DFT results

compound  space group  case  functional  result
CdIn2S4  Fd-3m  (311) surface  r2SCAN+rVV10  surface energy 0.70 J/m²
double perovskite La<sub>2</sub>NiTiO<sub>6</sub>  -  (0 1 0) surface plane  the study of adsorption in HSE06+D4 (starting from r2SCAN's structures)  adsorption energy of H by HSE06+D4 -0.28 eV